HISS predicts that B_i in monoclinic HfO2 (P21/c) (net spin 0 μB at charge +3 and 1 μB at charge +2, in a metastable form at charge +3) (remark: one charge is never the lowest (negative U); the host also self-traps holes; such values missed their lab check) has a vertical emission energy if radiative (hole capture at charge +2) of 2.50 eV.